Computed values

* BaSrAu<sub>3</sub> (space group Cmcm): r2SCAN electrons per atom (filled shells, Ba 5p) 6.0, band centre from the Fermi level (filled shells, Ba 5p) -14.07 eV, electrons per atom (filled shells, Au 5d) 9.8, band centre from the Fermi level (filled shells, Au 5d) -4.48 eV
* CoRuGa<sub>2</sub> (space group P4/mmm): r2SCAN magnetic moment 0.0 μB/atom
* MgNi<sub>2</sub>As (space group Cmcm): r2SCAN unscreened plasma energy of free electrons 4.36 eV, least unscreened plasma energy over polarisations 3.63 eV, lowest plasmon 17.80 eV, plasmonic quality −ε1/ε2 at 633 nm 0.20, sunlight absorbed by an opaque piece 44 %, daylight through a 10 nm film 33 %
* HfTaMoO<sub>6</sub> (space group P-31c): r2SCAN+U shear modulus 95.8 GPa, Young's modulus 246 GPa, Poisson ratio 0.28, density 8.43 g/cm³, hydrostatic bulk modulus 175 GPa, universal anisotropy index 0.58
* Sn<sub>5</sub>SbSe<sub>7</sub> (space group Cmcm): r2SCAN+rVV10 nearest neighbours (Sn–Se) 2.79 Å, nearest neighbours (Sb–Se) 2.83 Å
* Ba<sub>2</sub>Zn<sub>3</sub>Ga<sub>4</sub>Ge (space group P-4m2): r2SCAN permittivity at 633 nm (ε1) -2.4, permittivity at 633 nm (ε2) 22
* Sr2FeO3 (space group Immm): r2SCAN+U elastic constant (C11) 148 GPa, elastic constant (C12) 50.6 GPa, elastic constant (C13) 50.4 GPa, elastic constant (C22) 207 GPa, elastic constant (C23) 101 GPa, elastic constant (C33) 210 GPa
* Mo<sub>3</sub>MnB<sub>4</sub> (space group Pmm2): r2SCAN volume 10 Å³/atom
* YMg<sub>2</sub>Sb<sub>2</sub> (space group P-3m1): r2SCAN+rVV10 electrons per atom (filled shells, Y 4d) 2.3, band centre from the Fermi level (filled shells, Y 4d) -2.92 eV, electrons per atom (filled shells, Sb 5s) 1.7, band centre from the Fermi level (filled shells, Sb 5s) -10.64 eV, electrons per atom (filled shells, Sb 5p) 4.5, band centre from the Fermi level (filled shells, Sb 5p) -3.76 eV
* Fr<sub>2</sub>ReBr<sub>6</sub> (space group Fm-3m): r2SCAN+rVV10 formation energy -1.2 eV/atom
* MnPdPtZn (space group I-4m2): r2SCAN magnetic moment 0.0 μB/atom
* CaAu6 (space group C2/c): r2SCAN resistivity times mean free path along worst axis 19.9 ×10⁻¹⁶ Ω m²
* NaAlH<sub>3</sub>BP<sub>2</sub>O<sub>10</sub> (space group C2/c): HSE06 theoretical band gap 8.0 eV
* CrOSe (space group C2/m): r2SCAN mean spins with what they induce (Cr) 3 μB
* BaRhPdBi<sub>2</sub> (space group P2<sub>1</sub>/m): r2SCAN+rVV10 unscreened plasma energy of free electrons 3.96 eV, least unscreened plasma energy over polarisations 2.89 eV, lowest plasmon 10.74 eV, plasmonic quality −ε1/ε2 at 633 nm 0.42, sunlight absorbed by an opaque piece 44 %, daylight through a 10 nm film 50 %
* Ba3TlBr (space group P21/m): r2SCAN+rVV10 plasma frequency 1.79 eV, rms Fermi velocity 3.21 ×10⁵ m/s, resistivity times mean free path 53.3 ×10⁻¹⁶ Ω m², lowest plasma frequency 0.98 eV, highest plasma frequency 2.58 eV, resistivity times mean free path along best axis 28.0 ×10⁻¹⁶ Ω m²
* La2NiIrGa (space group P4/nmm): r2SCAN interband ε2 (3 eV) 14, interband ε2 (5 eV) 6.7
* HgBeS2 (space group I-42d): r2SCAN field gradient Vzz (Be) -0.06 ×10²¹ V/m², field gradient's asymmetry (Be) 0.00, quadrupole coupling size (Be) 0.077 MHz, highest NQR line (Be) 0.038 MHz, field gradient Vzz (S) -3.00 ×10²¹ V/m², field gradient's asymmetry (S) 0.21
* Sc2CoAl4Ge2 (space group I4/mmm): r2SCAN absorption of a small sphere in water (400 to 700 nm) 11 μm²/μm³, absorption of a small sphere in water (700 to 1350 nm) 5.5 μm²/μm³
* Rh2PtSn2 (space group Cmc21): r2SCAN electrons per atom (filled shells, Sn 5p) 2.5, band centre from the Fermi level (filled shells, Sn 5p) -4.25 eV
* CeAg2TeO6 (space group R-3): r2SCAN nearest neighbours (Te–O) 1.93 Å, nearest neighbours (Ce–O) 2.26 Å, nearest neighbours (Ag–O) 2.33 Å
* SrZn2WN4 (space group I-42m): r2SCAN bulk modulus 118 GPa
* KIn(C<sub>2</sub>O<sub>4</sub>)<sub>2</sub>·4H<sub>2</sub>O (space group I4<sub>1</sub>/a): HSE06 theoretical least direct gap 5.50 eV, theoretical band gap with spin-orbit coupling 5.48 eV
* BaCuP<sub>2</sub>O<sub>7</sub> (space group P-1): r2SCAN+U energy above hull 0.0 meV/atom, density 4.36 g/cm³
* Rh<sub>6</sub>Pt (space group C2/m): r2SCAN absorption of a small sphere in water (400 to 700 nm) 6.5 μm²/μm³, absorption of a small sphere in water (700 to 1350 nm) 1.4 μm²/μm³
* YFe<sub>2</sub>CmO<sub>6</sub> (space group Pmc2<sub>1</sub>): r2SCAN+U shifted to the HSE06 gap onset of direct absorption at 1 per μm 3.68 eV, theoretical onset above band gap 0.03 eV, onset of direct absorption at 10 per μm 3.85 eV, direct absorption at 589 nm 0.00 per μm, efficiency of an ideal solar cell 0.5 μm thick by direct absorption 0.6 %
* C<sub>3</sub>H<sub>4</sub>N<sub>6</sub>O (space group P2<sub>1</sub>/c): r2SCAN+rVV10 energy above hull 495 meV/atom, cohesive energy 4.42 eV/atom, density 1.75 g/cm³
* NaTl<sub>2</sub>InF<sub>6</sub> (space group Fm-3m): r2SCAN shifted to the HSE06 gap onset of direct absorption at 10 per μm 5.58 eV, direct absorption at 589 nm 0.00 per μm, efficiency of an ideal solar cell 0.5 μm thick by direct absorption 0.0 %
* Eu2IrH6 (space group Fm-3m): r2SCAN site moments (Eu) 6.80 μB
* LiPt<sub>2</sub> (space group Fd-3m): r2SCAN states at the Fermi level 0.35 per eV per atom
* MgGa2Br4 (space group C2/m): r2SCAN+rVV10 hole mass (at 19° from c) 1.3 m_e, hole mass (at 19° from the normal to the bc plane) 2.3 m_e, hole mass (along b) 3.9 m_e
* BaPd<sub>2</sub>Bi<sub>2</sub> (space group I4/mmm): r2SCAN+rVV10 width of hyperbolic range 0.00 eV, mean interband ε2 from 800 to 2500 nm 16